We ran r2SCAN meta-GGA on Ti8CN4 [P-4m2, #115] and found that its L* value is 77, its CIELAB a* (+ red, − green) is 2, its CIE 1976 b* coordinate is 1 and its CIELAB chroma C* is 2.

When PtPdTiMg [F-43m, #216] is calculated with r2SCAN meta-GGA, the L* value is 72, the CIELAB a* (+ red, − green) is 5, the CIE 1976 b* coordinate is -3 and the CIELAB chroma C* is 6.

We ran r2SCAN meta-GGA on PdSrGe2Si [I4mm, #107] and found that its L* value is 74, its CIELAB a* (+ red, − green) is 5, its CIE 1976 b* coordinate is 0.00 and its CIELAB chroma C* is 5.

We ran r2SCAN meta-GGA on Zn2Cu5 [C2/c, #15] and found that its L* value is 92, its CIELAB a* (+ red, − green) is 1, its CIE 1976 b* coordinate is 15 and its CIELAB chroma C* is 15.

We ran r2SCAN meta-GGA on In2RhMgBa [P4/mmm, #123] and found that its L* value is 75, its CIELAB a* (+ red, − green) is -1, its CIE 1976 b* coordinate is -6 and its CIELAB chroma C* is 6.

We ran r2SCAN meta-GGA on Al2Mg4Y [Cmmm, #65] and found that its L* value is 85, its CIELAB a* (+ red, − green) is 2, its CIE 1976 b* coordinate is -2 and its CIELAB chroma C* is 3.

We ran r2SCAN meta-GGA on Ni2LaGe3 [I4/mmm, #139] and found that its L* value is 73, its CIELAB a* (+ red, − green) is 1, its CIE 1976 b* coordinate is 1 and its CIELAB chroma C* is 1.

We ran r2SCAN meta-GGA on Ag2Mg9Ca3 [Immm, #71] and found that its L* value is 91, its CIELAB a* (+ red, − green) is -1, its CIE 1976 b* coordinate is 5 and its CIELAB chroma C* is 5.

We ran r2SCAN meta-GGA on Ir6NiMn [P4/mmm, #123] and found that its L* value is 88, its CIELAB a* (+ red, − green) is 0.00, its CIE 1976 b* coordinate is -2 and its CIELAB chroma C* is 2.

When PdBaN [P42/mmc, #131] is calculated with r2SCAN meta-GGA, the L* value is 52, the CIELAB a* (+ red, − green) is 5, the CIE 1976 b* coordinate is -1 and the CIELAB chroma C* is 5.

We ran r2SCAN meta-GGA on Ba2In3Sn [Cm] and found that its L* value is 78, its CIELAB a* (+ red, − green) is 0.00, its CIE 1976 b* coordinate is -3 and its CIELAB chroma C* is 3.

We ran r2SCAN meta-GGA on Ti6NiN3 [P21/m, #11] and found that its L* value is 77, its CIELAB a* (+ red, − green) is 0.00, its CIE 1976 b* coordinate is 3 and its CIELAB chroma C* is 3.

We ran r2SCAN meta-GGA on hcp Au [P63/mmc] and found that its L* value is 79, its CIELAB a* (+ red, − green) is 12, its CIE 1976 b* coordinate is 5 and its CIELAB chroma C* is 13.

When Pa2KCs2O7 [I4/mmm, #139] is calculated with r2SCAN meta-GGA, the L* value is 33, the CIELAB a* (+ red, − green) is 2, the CIE 1976 b* coordinate is 0.00 and the CIELAB chroma C* is 2.

When SnAgAu2 [Fm-3m, #225] is calculated with r2SCAN meta-GGA, the L* value is 88, the CIELAB a* (+ red, − green) is -2, the CIE 1976 b* coordinate is 0.00 and the CIELAB chroma C* is 2.

When Zn3AuPtNiZr3 [P-6, #174] is calculated with r2SCAN meta-GGA, the L* value is 81, the CIELAB a* (+ red, − green) is -1, the CIE 1976 b* coordinate is 3 and the CIELAB chroma C* is 3.

When CuIrTa [Imm2, #44] is calculated with r2SCAN meta-GGA, the L* value is 75, the CIELAB a* (+ red, − green) is 1, the CIE 1976 b* coordinate is -3 and the CIELAB chroma C* is 3.

We ran r2SCAN meta-GGA on Mg3Pd12Sb [P4/mmm] and found that its L* value is 82, its CIELAB a* (+ red, − green) is 1, its CIE 1976 b* coordinate is -1 and its CIELAB chroma C* is 1.

When Ir3Sc2Y [P4/mmm, #123] is calculated with r2SCAN meta-GGA, the L* value is 78, the CIELAB a* (+ red, − green) is 4, the CIE 1976 b* coordinate is 22 and the CIELAB chroma C* is 22.

When Y2MnCo3 [P63/mmc] is calculated with r2SCAN meta-GGA, the L* value is 80, the CIELAB a* (+ red, − green) is 0.00, the CIE 1976 b* coordinate is 1 and the CIELAB chroma C* is 1.

When TiZr3Sc3N8 [R-3m, #166] is calculated with r2SCAN meta-GGA, the L* value is 58, the CIELAB a* (+ red, − green) is -2, the CIE 1976 b* coordinate is -13 and the CIELAB chroma C* is 13.

We ran r2SCAN meta-GGA on Zr2Hf3Sc [P-62m, #189] and found that its L* value is 81, its CIELAB a* (+ red, − green) is -2, its CIE 1976 b* coordinate is 1 and its CIELAB chroma C* is 2.

We ran r2SCAN meta-GGA on ScAu8 [I4/mmm] and found that its L* value is 75, its CIELAB a* (+ red, − green) is 21, its CIE 1976 b* coordinate is -1 and its CIELAB chroma C* is 21.

We ran r2SCAN meta-GGA on PtSi2 [Cmce, #64] and found that its L* value is 71, its CIELAB a* (+ red, − green) is 1, its CIE 1976 b* coordinate is -1 and its CIELAB chroma C* is 2.

We ran r2SCAN meta-GGA on AgCu2Pd2Y [Imm2, #44] and found that its L* value is 81, its CIELAB a* (+ red, − green) is 1, its CIE 1976 b* coordinate is 1 and its CIELAB chroma C* is 1.

When Au5Pt5Ba2 [Pmmm, #47] is calculated with r2SCAN meta-GGA, the L* value is 79, the CIELAB a* (+ red, − green) is 0.00, the CIE 1976 b* coordinate is 3 and the CIELAB chroma C* is 3.

When AuAg2Mg4 [R-3m, #166] is calculated with r2SCAN meta-GGA, the L* value is 89, the CIELAB a* (+ red, − green) is -1, the CIE 1976 b* coordinate is 0.00 and the CIELAB chroma C* is 1.

When ZrNb2Al [Cmcm] is calculated with r2SCAN meta-GGA, the L* value is 79, the CIELAB a* (+ red, − green) is 2, the CIE 1976 b* coordinate is 5 and the CIELAB chroma C* is 5.

We ran r2SCAN meta-GGA on AlEr2 [Pnma, #62] and found that its L* value is 78, its CIELAB a* (+ red, − green) is -2, its CIE 1976 b* coordinate is 3 and its CIELAB chroma C* is 4.

When In2MgSr4 [R-3m, #166] is calculated with r2SCAN meta-GGA, the L* value is 77, the CIELAB a* (+ red, − green) is -3, the CIE 1976 b* coordinate is -6 and the CIELAB chroma C* is 6.

When Pt12Sn3Bi [P4/mmm] is calculated with r2SCAN meta-GGA, the L* value is 82, the CIELAB a* (+ red, − green) is 2, the CIE 1976 b* coordinate is -1 and the CIELAB chroma C* is 2.

We ran r2SCAN meta-GGA on Sn2GaIn5 [Pbam, #55] and found that its L* value is 96, its CIELAB a* (+ red, − green) is 0.00, its CIE 1976 b* coordinate is 0.00 and its CIELAB chroma C* is 1.